Simulation summary

[r²SCAN] hexagonal lithium niobium oxide (LiNbO₂) (space group P6̄m2), neutral niobium vacancy: M_tot(with vacancy) − M_tot(pristine) = 1.32 μB
[r²SCAN] rhombohedral lithium magnesium nickel oxide (Li₂MgNi₃O₈) (space group R3̄m), (101̄4) surface, spin-paired calculation (remark: may be polar): γ_surf = 1.8 J/m^2
[r²SCAN] monoclinic Na₆CrO₄(O₂)₂ (space group P2₁/c): average volume per atom = 13 A^3/atom
[spin-polarised G₀W₀@r2SCAN (with r2SCAN+U's spin-orbit coupling added)] cubic nickel manganese oxide (Ni₇MnO₈) (space group Fm3̄m), start: r²SCAN: Eg (r²SCAN+G₀W₀+SOC) = 2.48 eV, CBM spin splitting (G0W0+SOC, r²SCAN starting point) = 0.00 eV, E(lowest empty d) − E_CBM (G₀W₀/r²SCAN + SOC) = 0.00 eV
[r²SCAN] tetragonal Cd₅SeS₄ (space group I4/m): modulus of rigidity = 38 GPa, Young's modulus of elasticity = 97 GPa
[r²SCAN] Na3Li12MgV15SiO48 (space group P1), no spin: formation energy from the elements = -2.6 eV per atom
[r2SCAN+rVV10] monoclinic Na₂Si₇As₆ (space group P2₁/m): modulus of rigidity = 21 GPa, Young's modulus of elasticity = 53 GPa
[r²SCAN] orthorhombic Sc₂SiS (space group Cmcm): average volume per atom = 18 A^3/atom
[r²SCAN] tetragonal tantalum platinum germanide (Ta₄Pt₅Ge₅) (space group I4̄), (211) surface (remark: may be polar): γ_surf = 1.9 J/m^2
[r²SCAN] cubic Be₃AsN (space group Pm3̄m): D_calc = 4.11 g/cm^3, formation energy with respect to competing phases = 453 meV/atom, cohesive energy = 4.05 eV per atom
[r2SCAN+rVV10] triclinic beryllium fluoride (BeF₂) (space group P1̄), (11̄2) surface: γ_surf = 0.5 J/m^2
[r2SCAN+rVV10] trigonal magnesium beryllium nitride (MgBe₂N₂) (space group P3̄m1): formation energy from the elements = -1.3 eV per atom
[r²SCAN] monoclinic Ca-Re-Ru compound CaRe₉Ru₅₀ (space group Pm): specific surface energy of the easiest face in its most favourable termination = 1.42 J/m^2
[r2SCAN+D4] tetragonal Bi₂OS₂ (space group P4/nmm): D_calc = 7.60 g/cm^3, formation energy with respect to competing phases = -7 meV/atom
[a fit to the RPA's screening (on r2SCAN's bands)] rhombohedral Al₂GeSe₄ (space group R3̄m): range-separation parameter μ = 1.18 Å⁻¹
[r²SCAN] orthorhombic cesium platinum germanide (CsPt₄Ge₃) (space group Cmcm), (010) surface: E_vac − EF = 1.6 eV
[r2SCAN+rVV10] CuAl2SbTe2 (space group I-4m2): net magnetic moment μ = 0.0 μ_B/atom
[r2SCAN+rVV10] matlockite (PbClF): net magnetic moment μ = 0.0 μ_B/atom
[r2SCAN+rVV10] tetragonal barium actinium telluride (BaAc₂Te₄) (space group I4̄2d), neutral tellurium vacancy: M_tot(with vacancy) − M_tot(pristine) = 0.00 μB
[r2SCAN, without spin-orbit coupling, at 300 K] monoclinic Ga₂Ge₂O₇ (space group P2₁/c): electron density-of-states effective mass = 0.32 mₑ, hole DOS mass = 9.67 mₑ
[HSE] triclinic Lu₃V₇SbSiO₂₄ (space group P1) (remark: the magnetic order is undecided): net magnetic moment μ = 0.1 μ_B/atom
[r²SCAN] Eu3GaO (space group P21/m), (021) surface: E_vac − EF = 2.7 eV
[an estimate of Ce³⁺'s light (r2SCAN+U ΔSCF and a learned potential's force constants)] orthorhombic strontium yttrium aluminum oxide (SrYAl₃O₇) (space group Cmm2): estimated Ce³⁺ Stokes shift = 0.27 eV, estimated FWHM of each of the two Ce³⁺ emission bands at 300 K = 218 meV
[r2SCAN+U, scaled to measurement] Mg4ZnS5 (space group I4/m): Mn²⁺ luminescence energy from r2SCAN+U = 1.75 eV
[r²SCAN] LiZr2N3 (space group P-3m1): average volume per atom = 12 A^3/atom
[r²SCAN] (100) tetragonal Fe-Ga compound Fe₈Ga surface (space group I4/mmm): γ_surf = 2.2 J/m^2
[HSE] NaSr5Ca2MnMo7O32 (space group P-4): calculated bandgap energy = 2.4 eV
[G₀W₀@r2SCAN] PbGeTeO6 (space group P312): calculated G₀W₀ quasiparticle band gap = 4.28 eV
[r²SCAN] orthorhombic cesium zinc americium sulfide (CsZnAmS₃) (space group Cmcm): average volume per atom = 29 A^3/atom
[r²SCAN] Sn3Ge5S12 (space group P21): modulus of rigidity = 9 GPa, Young's modulus of elasticity = 23 GPa
[HSE] rhombohedral (SF₆)(F₂) (space group R3̄): calculated bandgap energy = 7.1 eV
[r²SCAN] Ca12Gd5AlTa6O36 (space group P-1) (remark: the magnetic order is undecided): maximum local magnetic moment = 6.83 μB, μ_0M_s = 0.52 T